Computed values

We ran r2SCAN+rVV10 on cleavage fracture on (10-10) planes in HfS₂ [P-3m1] (1T-type polytype) (remark: this method missed its lab check; may depend on the slab's thickness; leaves out plastic flow and lattice trapping) and found that its Griffith mode-I fracture toughness (lowest over the crack front's directions) is 0.334 MPa m^0.5 and its Griffith mode-I fracture toughness (highest over the crack front's directions) is 0.481 MPa m^0.5.